According to r²SCAN+SOC, the (100) surface of CaCuPtGe2 [I-4m2] (4.2 Å film) has a N(E) within ~0.2 eV of E_F of 0.408 states/eV per atom.
At the r²SCAN+SOC level, AgTi4Zn [P4/mmm, no. 123] shows a N(E) within ~0.2 eV of E_F of 0.644 states/eV per atom.
At the r2SCAN level, a neutral Si vacancy (site 11 of 12) in Si6C [R3m] (42-atom cell) shows an average outward breathing displacement of the defect's nearest neighbours of -0.421 angstrom and a maximum displacement of a host atom from its unrelaxed position of 0.743 angstrom.
According to r²SCAN+SOC, the (110) surface of LaSc2Al3 [P4/mmm] (4.9 Å film) has a work function φ of 3.1 eV.
At the r2SCAN level, Fe substituting for Ti (site 2 of 2) in Zr4Ti3N7 [P-1] (1 in 6) shows a lattice parameter along the a axis of 3.147 angstrom, a lattice constant b of 7.060 angstrom, a lattice parameter c of 7.704 angstrom, a doped-site bond distance d_avg, averaged over the 6 nearest neighbours of 2.243 angstrom and a lattice volume change on a per-atom basis of 0.261 %.
At the HISS level, a CoFeZn(100) slab [I4mm, no. 107] (11.4-Å-thick slab) (remark: doubtful: it includes the strain energy of another functional's geometry) shows a surface energy per unit area of 1.7 J m⁻².
According to r2SCAN, CsSe2Ti [C2/c, no. 15] (remark: doubtful) has an orientationally averaged effective hole mass (harmonic average) of 4.037 m0.
At the r2SCAN level, a Lu_Y center (14-fold site) in In2PdY6 [P-62m, no. 189] (on 1 of 18 sublattice sites) shows a N(E) within ~0.4 eV of E_F of 1.274 states/eV per atom.
At the r²SCAN+rVV10 level, a Mn4NbZr(10-10) slab [P-3m1, no. 164] (12.5-Å-thick slab) (remark: doubtful: it includes the strain energy of another functional's geometry) shows a surface energy per unit area of 2.4 J m⁻².
At the OFR2 level, Ge substituting for Si (5-fold site) in SrNiSi3 [I4mm] (1 in 27) shows a N(E) within ~0.4 eV of E_F of 0.327 states/eV per atom.
At the HSE06 level, CaCu3Ge4O12 [Im-3, no. 204] shows a calculated band-gap energy of 3.9 eV.
According to optB88-vdW, MgVRu2 [P4/mmm] has a calculated band-gap energy of 0.0 eV.
According to r²SCAN+rVV10, a N2OZr2(100) slab [I4/mmm, no. 139] (6.0-Å-thick slab) has an ionization potential (IP) of 4.8 eV.
According to r²SCAN+D3(BJ)-ATM, Ca substituting for Bi (site 2 of 2) in Bi3Se4 [R-3m] (1 in 12) has a N(E) within ~0.4 eV of E_F of 0.300 states/eV per atom.
At the HSE06 level, a Cr2Mn(10-10) slab [P-3m1, no. 164] (10.2-Å-thick slab) shows a work function φ of 4.2 eV.
At the r2SCAN level, SmPtSi [I41md] shows a net magnetization of 1.8 Bohr magnetons per atom.
According to PBEsol, an Ir2RuW3(110) slab [P4/mmm, no. 123] (7.8-Å-thick slab) has a N(E) within ~0.2 eV of E_F of 1.044 states/eV per atom.
According to r²SCAN+D3(BJ)-ATM, the (11-20) surface of LaZrSbO6 [P312] (10.8 Å film) has a surface energy per unit area of 1.4 J m⁻².
Experiment gives undoped O4Pb3 (red lead, P42/mbc) a band gap of 2.25 eV. At the HSE06 level, a Cr_Pb center (6-fold site) in minium (O4Pb3) (on 1 of 12 sublattice sites) (remark: doubtful) shows a calculated largest energy gap near the Fermi level of 1.456 eV.
According to r2SCAN, AlCTi3 [R-3m, no. 166] has an atomic volume of 15 Å³/atom.
According to r2SCAN, an In_Zn center (next to 3 Se and 1 Te) in Cd3Se3Te2Zn2 [P1, no. 1] (on 1 of 6 sublattice sites) has a lattice parameter along the a axis of 4.407 angstrom, a lattice constant b of 6.118 angstrom, a lattice parameter c of 11.50 angstrom, a doped-site bond distance d_avg, averaged over the 4 nearest neighbours of 2.809 angstrom and a lattice volume change on a per-atom basis of 2.524 %.
According to AM05, a Br4HgTl2(100) slab [C2/m, no. 12] (11.8-Å-thick slab) has a surface energy per unit area of 0.1 J m⁻².
According to r2SCAN, HfNbTa [P3m1, no. 156] has a N(E) within ~0.2 eV of E_F of 1.248 states/eV per atom and a ⟨v_F⟩ of 3.203 10⁵ m/s.
According to r2SCAN, LaO8Sc2Y [Cm, no. 8] has a ΔE_f of -3.1 eV atom⁻¹.
According to r2SCAN, a H_i^0 center in ordered Hf0.8Zr0.2C [I4/mmm, no. 139] (50-site supercell, all Δμ = 0 relative to the elemental phases) has a defect formation energy of 0.8 eV.
According to PBEsol, a (110)-oriented film of CuGaNiRh (roughly 8 Å in thickness, outermost Cu sites occupied by Mn) has a mean nearest-neighbour (NN) spacing of 2.488 angstrom, a vertical distance between the top and bottom atoms of 6.515 angstrom and a nearest-neighbour distance from a substitution site to the rest of the slab of 2.544 angstrom.
According to LDA, a (110)-oriented film of MgTiZn2 (thickness: approx. 9 Å) has a N(E) within ~0.2 eV of E_F of 0.811 states/eV per atom.
At the PBEsol level, B2V3 [P4/mbm, no. 127] shows a N(E) within ~0.2 eV of E_F of 0.363 states/eV per atom.
According to r2SCAN, a Pt3Ru2(10-11) slab [R-3m, no. 166] (7.0-Å-thick slab) has a mean nearest-neighbour (NN) spacing of 2.599 angstrom, a slab thickness d between the centres of the outermost atoms of 5.493 angstrom and a closest atom–atom distance of 2.507 angstrom.
According to N12, Ir3RuSc4 [I4/mmm, no. 139] has a N(E) within ~0.4 eV of E_F of 0.320 states/eV per atom.
According to r2SCAN, CrIr2Zn [P4/mmm, no. 123] has a lattice parameter along the a axis of 2.737 angstrom and a lattice parameter c of 7.090 angstrom.
At the vdW-DF3-opt2 level, the (110) surface of Sc2HfIr3 [P4/mmm] (8.8 Å film) shows a work function φ of 4.4 eV.